Relaxed structures from a DFT study of Ag at the coincidence interface of Mo(110) with β-Si3N4(0001)

They can include metastable forms and reference structures, such as a clean host or a free molecule. Learned potentials proposed many of the starting structures, and made any amorphous part.

A slab (AgMo90N64Si48), relaxed in r2SCAN with the first 43 atoms held:
203
Lattice="0 7.7175 0 -13.6428 0 0 0 0 36.51" pbc="T T F"
N -2.222 1.028 15.489
N -11.529 1.501 15.456
N -6.637 1.457 15.515
Si -1.19 2.458 15.539
N -9.056 4.964 15.523
N -4.761 5.199 15.489
N -13.46 5.405 15.544
Si -8.401 1.648 15.637
Si -4.013 3.615 15.604
N -2.261 3.849 15.639
Si -1.586 5.47 15.646
Si -10.848 7.625 15.613
Si -7.99 6.339 15.655
N -9.079 0.025 15.752
Si -12.052 2.371 16.849
Si -2.784 0.249 16.934
Si -5.623 1.343 16.92
N -0.108 2.521 16.851
Si -5.175 6.053 16.932
N -4.514 7.683 16.855
N -8.998 2.539 17.006
N -4.45 2.666 16.996
N -11.335 4.028 17.02
Si -9.538 4.213 17.011
Si -12.49 5.491 16.966
N -6.906 6.341 17.044
N -11.491 6.929 17.059
N -2.11 6.243 17.164
Mo -10.009 7.399 18.808
Mo -0.08 2.378 18.908
Mo -10.734 2.497 18.911
Mo -8.019 2.453 18.875
Mo -2.741 2.455 18.899
Mo -0.84 5.131 18.929
Mo -3.559 5.167 18.913
Mo -12.633 7.645 18.93
Mo -7.268 7.608 18.887
Mo -5.392 2.706 18.978
Mo -6.336 5.132 18.998
Mo -1.684 7.586 19.049
Mo -4.545 7.692 19.109
Mo -11.815 4.852 19.179
Mo -9.018 5.067 19.243
Ag -6.874 3.972 6.412
N -2.389 3.784 6.485
N -9.066 0.018 6.715
N -1.859 0.242 6.81
N -11.554 1.404 6.903
N -6.653 1.662 6.906
N -9.066 4.887 6.924
N -4.927 5.145 6.916
Si -8.051 6.207 6.895
Si -3.9 3.886 7.114
N -0.077 5.218 7.131
Si -10.738 0.048 7.164
Si -8.255 1.476 7.153
Si -1.318 6.454 7.184
Si -0.973 3.72 7.258
N -4.598 0.026 8.186
Si -12.088 2.265 8.238
N -11.399 3.888 8.247
Si -2.844 0.136 8.264
Si -5.609 1.463 8.251
N -0.21 2.619 8.309
N -4.435 2.786 8.346
Si -9.632 4.076 8.28
Si -5.322 6.118 8.254
N -8.959 2.427 8.39
Si -12.425 5.274 8.383
N -7.07 6.393 8.368
N -11.356 6.676 8.352
N -2.24 6.218 8.586
N -2.277 1.001 9.717
Si -1.238 2.395 9.744
N -2.261 3.825 9.738
N -9.124 0.024 9.768
N -11.678 1.419 9.755
N -6.597 1.494 9.762
Si -8.366 1.631 9.842
Si -4.052 3.678 9.803
N -9.118 4.885 9.781
N -4.844 5.256 9.762
N -13.416 5.358 9.843
Si -8.068 6.306 9.794
Si -10.887 7.565 9.837
Si -1.559 5.43 9.91
N -4.568 0.002 11.176
Si -2.807 0.182 11.189
Si -5.608 1.425 11.202
Si -12.127 2.282 11.192
N -0.25 2.415 11.188
N -4.536 2.828 11.233
N -11.395 3.887 11.219
Si -9.629 4.076 11.232
Si -5.308 6.113 11.201
N -7.075 6.305 11.241
N -8.869 2.48 11.263
Si -12.429 5.309 11.275
N -2.058 6.303 11.311
N -11.369 6.72 11.27
N -2.284 1.022 12.63
N -11.608 1.447 12.631
Si -1.235 2.439 12.642
N -4.818 5.254 12.645
N -9.088 0.032 12.722
N -6.6 1.464 12.65
Si -8.362 1.639 12.712
Si -4.038 3.671 12.684
N -2.275 3.86 12.676
N -9.107 4.914 12.671
N -13.427 5.344 12.707
Si -1.558 5.468 12.746
Si -8.045 6.323 12.707
Si -10.845 7.577 12.709
N -4.564 0 14.1
Si -2.804 0.191 14.08
Si -5.609 1.424 14.091
Si -12.102 2.323 14.052
N -0.224 2.449 14.058
N -8.861 2.485 14.147
N -4.524 2.809 14.116
N -11.38 3.932 14.138
Si -9.604 4.091 14.128
Si -12.423 5.351 14.135
Si -5.286 6.102 14.094
N -7.045 6.315 14.144
N -2.078 6.305 14.173
N -11.358 6.757 14.16
Mo -11.741 1.158 21.086
Mo -9.004 1.203 21.109
Mo -1.758 3.776 21.105
Mo -13.568 6.318 21.148
Mo -6.293 1.241 21.184
Mo -3.562 1.245 21.162
Mo -0.847 1.193 21.207
Mo -12.668 3.71 21.193
Mo -7.19 3.771 21.232
Mo -4.474 3.814 21.184
Mo -10.84 6.348 21.19
Mo -2.661 6.339 21.179
Mo -8.093 6.414 21.231
Mo -5.404 6.361 21.187
Mo -9.903 3.726 21.253
Mo -13.573 2.465 23.394
Mo -10.839 2.469 23.404
Mo -8.106 2.48 23.422
Mo -5.372 2.494 23.407
Mo -2.655 2.499 23.402
Mo -11.758 5.055 23.41
Mo -9.028 5.065 23.43
Mo -6.298 5.06 23.419
Mo -3.564 5.068 23.401
Mo -0.835 5.051 23.394
Mo -12.654 7.619 23.406
Mo -9.943 7.637 23.399
Mo -7.205 7.643 23.4
Mo -4.472 7.641 23.413
Mo -1.747 7.633 23.392
Mo -11.753 1.197 25.629
Mo -9.022 1.201 25.642
Mo -6.293 1.207 25.641
Mo -3.561 1.204 25.629
Mo -0.835 1.202 25.624
Mo -12.66 3.77 25.632
Mo -9.934 3.771 25.634
Mo -7.201 3.776 25.643
Mo -4.472 3.778 25.641
Mo -1.744 3.773 25.627
Mo -13.573 6.345 25.63
Mo -10.842 6.347 25.643
Mo -2.652 6.347 25.633
Mo -8.115 6.351 25.645
Mo -5.382 6.355 25.639
Mo -13.57 2.486 27.871
Mo -10.843 2.49 27.879
Mo -8.115 2.489 27.88
Mo -5.38 2.487 27.878
Mo -2.652 2.486 27.873
Mo -11.753 5.059 27.874
Mo -9.022 5.064 27.882
Mo -6.293 5.06 27.88
Mo -3.563 5.06 27.875
Mo -0.835 5.06 27.875
Mo -12.662 7.634 27.875
Mo -9.936 7.633 27.878
Mo -7.203 7.635 27.881
Mo -4.474 7.631 27.877
Mo -1.747 7.632 27.874
Mo -11.755 1.203 30.004
Mo -9.025 1.204 30.006
Mo -6.292 1.201 30.003
Mo -3.561 1.203 30.005
Mo -0.836 1.204 30.003
Mo -12.66 3.776 30.005
Mo -9.936 3.774 30.005
Mo -7.201 3.776 30.004
Mo -4.469 3.775 30.003
Mo -1.742 3.775 29.999
Mo -13.571 6.346 30.002
Mo -10.843 6.35 30.007
Mo -8.116 6.346 30.005
Mo -5.383 6.348 30.004
Mo -2.654 6.349 30.001

A slab (AgMo90N64Si48), relaxed in r2SCAN with the first 43 atoms held:
203
Lattice="0 7.7175 0 -13.6428 0 0 0 0 36.51" pbc="T T F"
N -2.222 1.028 15.489
N -11.529 1.501 15.456
N -6.637 1.457 15.515
Si -1.19 2.458 15.539
N -9.056 4.964 15.523
N -4.761 5.199 15.489
N -13.46 5.405 15.544
Si -8.401 1.648 15.637
Si -4.013 3.615 15.604
N -2.261 3.849 15.639
Si -1.586 5.47 15.646
Si -10.848 7.625 15.613
Si -7.99 6.339 15.655
N -9.079 0.025 15.752
Si -12.052 2.371 16.849
Si -2.784 0.249 16.934
Si -5.623 1.343 16.92
N -0.108 2.521 16.851
Si -5.175 6.053 16.932
N -4.514 7.683 16.855
N -8.998 2.539 17.006
N -4.45 2.666 16.996
N -11.335 4.028 17.02
Si -9.538 4.213 17.011
Si -12.49 5.491 16.966
N -6.906 6.341 17.044
N -11.491 6.929 17.059
N -2.11 6.243 17.164
Mo -10.009 7.399 18.808
Mo -0.08 2.378 18.908
Mo -10.734 2.497 18.911
Mo -8.019 2.453 18.875
Mo -2.741 2.455 18.899
Mo -0.84 5.131 18.929
Mo -3.559 5.167 18.913
Mo -12.633 7.645 18.93
Mo -7.268 7.608 18.887
Mo -5.392 2.706 18.978
Mo -6.336 5.132 18.998
Mo -1.684 7.586 19.049
Mo -4.545 7.692 19.109
Mo -11.815 4.852 19.179
Mo -9.018 5.067 19.243
Ag -3.438 1.56 5.757
N -2.347 4.305 6.649
N -9.112 0.023 6.712
N -2.228 7.644 6.659
Si -4.08 3.78 6.841
N -11.564 1.443 6.887
N -6.651 1.424 6.915
N -9.183 4.938 6.902
N -4.917 5.203 6.874
Si -1.745 6.047 7.031
Si -10.799 0.061 7.146
N -0.072 5.245 7.144
Si -8.294 6.25 7.149
Si -8.231 1.475 7.153
Si -0.895 3.758 7.271
Si -12.098 2.281 8.238
Si -5.337 6.073 8.219
Si -2.898 0.048 8.281
Si -5.618 1.449 8.256
N -0.248 2.564 8.281
N -4.478 2.804 8.318
N -11.43 3.907 8.266
Si -9.658 4.08 8.266
N -4.647 7.714 8.276
N -8.946 2.446 8.368
Si -12.464 5.316 8.374
N -7.119 6.345 8.373
N -11.381 6.71 8.36
N -2.239 6.229 8.655
N -2.296 0.99 9.699
Si -1.273 2.385 9.741
Si -4.063 3.682 9.749
N -9.129 0.028 9.771
N -11.678 1.433 9.753
N -6.608 1.503 9.78
Si -8.361 1.643 9.833
N -2.264 3.819 9.753
N -9.14 4.883 9.789
N -4.877 5.244 9.758
Si -8.085 6.297 9.836
Si -10.896 7.577 9.837
N -13.418 5.354 9.862
Si -1.557 5.423 9.93
N -4.573 0 11.199
Si -2.813 0.177 11.181
Si -5.604 1.436 11.198
Si -12.138 2.285 11.19
N -0.259 2.405 11.181
N -4.53 2.832 11.219
N -11.403 3.886 11.241
Si -9.642 4.069 11.235
Si -5.305 6.108 11.189
N -8.881 2.477 11.263
Si -12.432 5.31 11.277
N -7.079 6.303 11.255
N -2.059 6.303 11.334
N -11.371 6.725 11.273
N -2.287 1.022 12.63
N -11.613 1.447 12.633
Si -1.239 2.439 12.637
N -4.82 5.252 12.644
N -9.09 0.032 12.732
N -6.601 1.469 12.655
Si -8.36 1.639 12.707
Si -4.038 3.668 12.666
N -2.273 3.86 12.692
N -9.111 4.913 12.676
N -13.426 5.343 12.717
Si -8.048 6.323 12.715
Si -10.847 7.578 12.708
Si -1.56 5.467 12.754
Si -12.105 2.324 14.047
N -4.565 0 14.112
Si -2.806 0.191 14.073
Si -5.607 1.428 14.085
N -0.226 2.448 14.061
N -4.522 2.811 14.117
Si -9.605 4.087 14.126
Si -12.421 5.351 14.133
Si -5.284 6.101 14.086
N -8.863 2.483 14.151
N -11.38 3.931 14.151
N -7.045 6.314 14.152
N -2.079 6.307 14.185
N -11.357 6.757 14.166
Mo -11.741 1.157 21.085
Mo -9.004 1.202 21.11
Mo -1.758 3.776 21.105
Mo -13.568 6.318 21.148
Mo -6.294 1.241 21.184
Mo -3.562 1.245 21.162
Mo -0.847 1.193 21.209
Mo -12.668 3.71 21.194
Mo -7.189 3.77 21.233
Mo -4.474 3.813 21.184
Mo -10.841 6.347 21.191
Mo -2.661 6.338 21.179
Mo -8.093 6.413 21.231
Mo -5.403 6.361 21.187
Mo -9.902 3.725 21.252
Mo -13.573 2.465 23.394
Mo -10.839 2.469 23.404
Mo -8.106 2.48 23.422
Mo -5.372 2.493 23.408
Mo -2.655 2.499 23.402
Mo -11.758 5.055 23.41
Mo -9.029 5.064 23.431
Mo -6.299 5.059 23.419
Mo -3.564 5.067 23.401
Mo -0.835 5.051 23.394
Mo -12.654 7.619 23.407
Mo -9.943 7.637 23.399
Mo -7.205 7.643 23.4
Mo -4.472 7.64 23.413
Mo -1.747 7.632 23.392
Mo -11.753 1.196 25.629
Mo -9.022 1.201 25.642
Mo -6.293 1.206 25.641
Mo -3.561 1.204 25.63
Mo -0.835 1.201 25.624
Mo -12.66 3.77 25.632
Mo -9.934 3.77 25.634
Mo -7.201 3.775 25.643
Mo -4.472 3.778 25.641
Mo -1.744 3.772 25.627
Mo -13.573 6.344 25.63
Mo -10.842 6.346 25.643
Mo -2.652 6.346 25.633
Mo -8.115 6.351 25.645
Mo -5.382 6.355 25.639
Mo -13.571 2.486 27.871
Mo -10.843 2.489 27.879
Mo -8.116 2.488 27.88
Mo -5.381 2.487 27.879
Mo -2.652 2.486 27.873
Mo -11.753 5.059 27.874
Mo -9.022 5.063 27.883
Mo -6.293 5.06 27.88
Mo -3.564 5.059 27.875
Mo -0.836 5.059 27.875
Mo -12.663 7.633 27.875
Mo -9.936 7.633 27.878
Mo -7.203 7.635 27.881
Mo -4.475 7.631 27.877
Mo -1.747 7.632 27.874
Mo -11.756 1.202 30.003
Mo -9.025 1.204 30.006
Mo -6.293 1.2 30.003
Mo -3.561 1.203 30.005
Mo -0.836 1.203 30.004
Mo -12.66 3.775 30.005
Mo -9.936 3.773 30.005
Mo -7.201 3.775 30.004
Mo -4.469 3.775 30.003
Mo -1.742 3.775 29.999
Mo -13.572 6.346 30.002
Mo -10.843 6.349 30.007
Mo -8.116 6.345 30.005
Mo -5.383 6.347 30.004
Mo -2.654 6.349 30.001

A slab (AgMo89N64Si48), relaxed in r2SCAN with the first 43 atoms held:
202
Lattice="0 7.7175 0 -13.6428 0 0 0 0 36.51" pbc="T T F"
N -2.222 1.028 15.489
N -11.529 1.501 15.456
N -6.637 1.457 15.515
Si -1.19 2.458 15.539
N -9.056 4.964 15.523
N -4.761 5.199 15.489
N -13.46 5.405 15.544
Si -8.401 1.648 15.637
Si -4.013 3.615 15.604
N -2.261 3.849 15.639
Si -1.586 5.47 15.646
Si -10.848 7.625 15.613
Si -7.99 6.339 15.655
N -9.079 0.025 15.752
Si -12.052 2.371 16.849
Si -2.784 0.249 16.934
Si -5.623 1.343 16.92
N -0.108 2.521 16.851
Si -5.175 6.053 16.932
N -4.514 7.683 16.855
N -8.998 2.539 17.006
N -4.45 2.666 16.996
N -11.335 4.028 17.02
Si -9.538 4.213 17.011
Si -12.49 5.491 16.966
N -6.906 6.341 17.044
N -11.491 6.929 17.059
N -2.11 6.243 17.164
Mo -10.009 7.399 18.808
Mo -0.08 2.378 18.908
Mo -10.734 2.497 18.911
Mo -8.019 2.453 18.875
Mo -2.741 2.455 18.899
Mo -0.84 5.131 18.929
Mo -3.559 5.167 18.913
Mo -12.633 7.645 18.93
Mo -7.268 7.608 18.887
Mo -5.392 2.706 18.978
Mo -6.336 5.132 18.998
Mo -1.684 7.586 19.049
Mo -4.545 7.692 19.109
Mo -11.815 4.852 19.179
Mo -9.018 5.067 19.243
N -2.41 3.796 6.497
N -9.098 0.029 6.712
N -1.874 0.228 6.807
N -11.558 1.437 6.895
N -6.64 1.445 6.903
N -9.15 4.947 6.907
N -4.887 5.223 6.892
Si -10.786 0.058 7.145
Si -8.218 1.483 7.145
Si -3.953 3.922 7.078
N -0.085 5.213 7.129
Si -8.269 6.264 7.15
Si -1.35 6.43 7.173
Si -0.992 3.717 7.252
N -4.593 0.026 8.236
Si -5.609 1.452 8.236
Si -12.099 2.283 8.239
Si -5.3 6.111 8.23
Si -2.848 0.13 8.268
N -0.217 2.624 8.312
N -4.47 2.808 8.322
N -11.4 3.898 8.256
Si -9.632 4.082 8.262
N -11.386 6.698 8.349
N -8.932 2.447 8.363
Si -12.441 5.278 8.379
N -7.088 6.366 8.372
N -2.233 6.222 8.601
N -2.277 1.004 9.721
Si -1.247 2.4 9.744
N -2.271 3.824 9.748
N -9.125 0.025 9.76
N -11.676 1.431 9.753
N -6.596 1.494 9.769
Si -8.353 1.641 9.827
Si -4.068 3.679 9.781
N -9.121 4.884 9.785
N -4.857 5.258 9.765
N -13.419 5.353 9.848
Si -8.071 6.301 9.832
Si -10.896 7.574 9.832
Si -1.565 5.426 9.913
N -4.567 0.004 11.194
Si -2.807 0.184 11.187
Si -5.607 1.429 11.198
Si -12.131 2.286 11.191
N -0.251 2.417 11.191
N -4.537 2.831 11.228
N -11.397 3.889 11.229
Si -9.633 4.071 11.231
Si -5.298 6.114 11.199
N -8.873 2.476 11.256
Si -12.431 5.311 11.272
N -7.071 6.307 11.255
N -2.059 6.304 11.317
N -11.371 6.725 11.268
N -2.283 1.023 12.634
N -11.609 1.448 12.632
Si -1.235 2.44 12.641
N -4.817 5.254 12.648
N -9.089 0.032 12.724
N -6.601 1.466 12.653
Si -8.361 1.639 12.706
Si -4.037 3.67 12.676
N -2.274 3.861 12.685
N -9.107 4.912 12.673
N -13.426 5.346 12.71
Si -1.559 5.468 12.746
Si -8.046 6.323 12.715
Si -10.847 7.578 12.706
Si -12.103 2.324 14.049
N -4.564 0 14.108
Si -2.804 0.191 14.077
Si -5.608 1.426 14.087
N -0.224 2.45 14.062
N -8.862 2.483 14.147
N -4.523 2.81 14.117
N -11.38 3.932 14.144
Si -9.604 4.088 14.126
Si -12.423 5.352 14.132
Si -5.284 6.102 14.091
N -7.044 6.314 14.15
N -2.078 6.306 14.178
N -11.358 6.758 14.162
Mo -11.745 1.157 21.087
Mo -9.007 1.2 21.113
Mo -1.756 3.776 21.106
Mo -13.567 6.317 21.148
Mo -6.295 1.241 21.182
Mo -3.561 1.247 21.158
Mo -0.846 1.192 21.209
Mo -12.668 3.71 21.195
Mo -7.19 3.769 21.232
Mo -4.471 3.814 21.184
Mo -10.842 6.347 21.192
Mo -2.658 6.339 21.182
Mo -8.093 6.413 21.228
Mo -5.402 6.36 21.185
Mo -9.903 3.725 21.253
Mo -13.57 2.465 23.403
Mo -10.841 2.469 23.405
Mo -8.107 2.479 23.419
Mo -5.371 2.491 23.403
Mo -2.651 2.495 23.403
Mo -0.833 5.049 23.395
Mo -11.761 5.052 23.418
Mo -9.032 5.064 23.431
Mo -6.299 5.059 23.415
Mo -3.562 5.065 23.398
Mo -12.655 7.618 23.413
Mo -9.941 7.638 23.393
Mo -7.205 7.642 23.394
Mo -4.471 7.64 23.408
Mo -1.747 7.631 23.386
Mo -11.75 1.189 25.633
Mo -9.03 1.194 25.64
Mo -6.293 1.201 25.629
Mo -3.559 1.206 25.625
Mo -0.832 1.208 25.632
Mo -12.66 3.767 25.635
Mo -9.934 3.763 25.636
Mo -7.201 3.771 25.633
Mo -4.473 3.778 25.631
Mo -1.744 3.776 25.628
Mo -13.575 6.347 25.635
Mo -8.117 6.344 25.64
Mo -2.646 6.35 25.63
Mo -5.383 6.355 25.626
Mo -10.846 6.335 25.65
Mo -13.573 2.48 27.859
Mo -10.856 2.49 27.894
Mo -8.109 2.468 27.856
Mo -5.383 2.488 27.869
Mo -2.658 2.497 27.873
Mo -9.018 5.047 27.882
Mo -11.75 5.059 27.864
Mo -6.291 5.053 27.871
Mo -3.571 5.072 27.85
Mo -0.824 5.053 27.889
Mo -12.662 7.63 27.881
Mo -9.932 7.613 27.871
Mo -7.205 7.628 27.866
Mo -4.475 7.632 27.863
Mo -1.752 7.645 27.865
Mo -11.682 1.105 29.986
Mo -9.029 1.186 30.008
Mo -6.299 1.214 29.989
Mo -3.559 1.197 29.984
Mo -0.812 1.225 29.999
Mo -9.813 3.721 29.999
Mo -7.2 3.768 30.008
Mo -4.472 3.775 30.008
Mo -1.862 3.816 29.989
Mo -10.87 6.318 30.001
Mo -8.119 6.345 29.984
Mo -5.376 6.326 29.987
Mo -2.651 6.362 30.003
Mo -0.003 6.434 29.984
Ag -12.66 3.77 30.353

A slab (AgMo90N64Si48), relaxed in r2SCAN with the first 43 atoms held:
203
Lattice="0 7.7175 0 -13.6428 0 0 0 0 36.51" pbc="T T F"
N -2.222 1.028 15.489
N -11.529 1.501 15.456
N -6.637 1.457 15.515
Si -1.19 2.458 15.539
N -9.056 4.964 15.523
N -4.761 5.199 15.489
N -13.46 5.405 15.544
Si -8.401 1.648 15.637
Si -4.013 3.615 15.604
N -2.261 3.849 15.639
Si -1.586 5.47 15.646
Si -10.848 7.625 15.613
Si -7.99 6.339 15.655
N -9.079 0.025 15.752
Si -12.052 2.371 16.849
Si -2.784 0.249 16.934
Si -5.623 1.343 16.92
N -0.108 2.521 16.851
Si -5.175 6.053 16.932
N -4.514 7.683 16.855
N -8.998 2.539 17.006
N -4.45 2.666 16.996
N -11.335 4.028 17.02
Si -9.538 4.213 17.011
Si -12.49 5.491 16.966
N -6.906 6.341 17.044
N -11.491 6.929 17.059
N -2.11 6.243 17.164
Mo -10.009 7.399 18.808
Mo -0.08 2.378 18.908
Mo -10.734 2.497 18.911
Mo -8.019 2.453 18.875
Mo -2.741 2.455 18.899
Mo -0.84 5.131 18.929
Mo -3.559 5.167 18.913
Mo -12.633 7.645 18.93
Mo -7.268 7.608 18.887
Mo -5.392 2.706 18.978
Mo -6.336 5.132 18.998
Mo -1.684 7.586 19.049
Mo -4.545 7.692 19.109
Mo -11.815 4.852 19.179
Mo -9.018 5.067 19.243
N -2.409 3.799 6.498
N -9.096 0.027 6.714
N -1.875 0.225 6.807
N -11.556 1.436 6.896
N -6.638 1.444 6.904
N -9.148 4.945 6.907
N -4.887 5.222 6.894
Si -10.784 0.057 7.146
Si -8.216 1.482 7.146
Si -3.952 3.921 7.08
N -0.084 5.212 7.131
Si -8.267 6.262 7.151
Si -1.351 6.427 7.172
Si -0.99 3.716 7.253
N -4.592 0.025 8.238
Si -5.608 1.451 8.237
Si -12.098 2.282 8.24
Si -5.299 6.11 8.232
Si -2.847 0.128 8.269
N -0.216 2.623 8.313
N -4.468 2.806 8.323
N -11.399 3.897 8.257
Si -9.631 4.081 8.263
N -8.931 2.446 8.364
Si -12.44 5.277 8.38
N -7.086 6.365 8.373
N -11.385 6.697 8.351
N -2.232 6.221 8.601
N -2.275 1.002 9.722
Si -1.246 2.399 9.745
N -2.269 3.822 9.749
N -9.123 0.024 9.762
N -11.675 1.43 9.754
N -6.595 1.493 9.77
Si -8.352 1.64 9.828
Si -4.067 3.678 9.783
N -9.12 4.883 9.785
N -4.856 5.257 9.767
N -13.418 5.352 9.849
Si -8.07 6.3 9.833
Si -10.894 7.574 9.833
Si -1.564 5.425 9.914
N -4.566 0.003 11.195
Si -2.806 0.183 11.187
Si -5.606 1.428 11.199
Si -12.131 2.285 11.192
N -0.25 2.416 11.192
N -4.536 2.83 11.229
N -11.396 3.888 11.23
Si -9.632 4.071 11.232
Si -5.297 6.114 11.2
N -8.872 2.476 11.257
Si -12.43 5.31 11.273
N -7.07 6.307 11.256
N -2.059 6.303 11.318
N -11.37 6.724 11.269
N -2.283 1.022 12.634
N -11.609 1.448 12.633
Si -1.235 2.439 12.641
N -4.816 5.253 12.648
N -9.089 0.031 12.726
N -6.6 1.465 12.653
Si -8.36 1.638 12.707
Si -4.037 3.669 12.677
N -2.273 3.86 12.686
N -9.106 4.912 12.673
N -13.426 5.345 12.71
Si -1.559 5.468 12.747
Si -8.046 6.323 12.715
Si -10.846 7.578 12.707
Si -12.103 2.324 14.05
N -4.564 0 14.109
Si -2.804 0.191 14.077
Si -5.608 1.426 14.088
N -0.224 2.449 14.062
N -8.862 2.483 14.147
N -4.523 2.81 14.117
N -11.38 3.932 14.145
Si -9.604 4.088 14.126
Si -12.423 5.352 14.133
Si -5.284 6.102 14.091
N -7.044 6.314 14.151
N -2.077 6.305 14.178
N -11.357 6.758 14.163
Mo -11.741 1.158 21.086
Mo -9.004 1.202 21.111
Mo -1.759 3.776 21.105
Mo -13.568 6.318 21.149
Mo -6.294 1.241 21.184
Mo -3.562 1.245 21.163
Mo -0.847 1.193 21.208
Mo -12.669 3.71 21.193
Mo -7.189 3.77 21.233
Mo -4.474 3.813 21.184
Mo -10.84 6.347 21.191
Mo -2.661 6.338 21.179
Mo -8.093 6.414 21.232
Mo -5.404 6.361 21.187
Mo -9.902 3.726 21.253
Mo -13.573 2.465 23.395
Mo -10.839 2.47 23.405
Mo -8.105 2.48 23.423
Mo -5.373 2.493 23.409
Mo -2.656 2.498 23.404
Mo -11.758 5.056 23.41
Mo -9.028 5.065 23.431
Mo -6.299 5.058 23.421
Mo -3.565 5.066 23.402
Mo -0.835 5.05 23.395
Mo -12.654 7.62 23.407
Mo -9.942 7.638 23.4
Mo -7.204 7.643 23.402
Mo -4.473 7.639 23.414
Mo -1.748 7.631 23.392
Mo -11.755 1.199 25.63
Mo -9.022 1.203 25.644
Mo -6.293 1.205 25.643
Mo -3.562 1.203 25.629
Mo -0.836 1.2 25.625
Mo -12.66 3.77 25.633
Mo -9.933 3.771 25.634
Mo -7.201 3.775 25.645
Mo -4.473 3.775 25.643
Mo -1.743 3.769 25.628
Mo -13.573 6.344 25.628
Mo -10.842 6.348 25.642
Mo -2.653 6.344 25.633
Mo -8.115 6.351 25.647
Mo -5.383 6.353 25.641
Mo -11.744 5.075 27.85
Mo -13.57 2.485 27.879
Mo -10.843 2.49 27.882
Mo -8.117 2.491 27.881
Mo -5.38 2.483 27.88
Mo -2.653 2.484 27.876
Mo -3.559 5.047 27.877
Mo -9.023 5.067 27.881
Mo -6.291 5.059 27.884
Mo -0.836 5.058 27.873
Mo -12.662 7.634 27.873
Mo -9.942 7.644 27.881
Mo -7.206 7.635 27.885
Mo -4.475 7.626 27.876
Mo -1.757 7.614 27.851
Mo -11.751 1.205 30.046
Mo -9.03 1.213 30.014
Mo -6.293 1.202 30.007
Mo -3.563 1.197 30.011
Mo -0.861 1.166 29.994
Mo -12.635 3.811 29.996
Mo -9.935 3.778 30.011
Mo -7.201 3.773 30.007
Mo -4.465 3.765 30.012
Mo -1.746 3.772 30.041
Mo -13.572 6.346 30.01
Mo -5.381 6.342 30.006
Mo -2.654 6.334 29.997
Mo -10.844 6.363 30.003
Mo -8.119 6.35 30.007
Ag -13.573 2.49 32.211
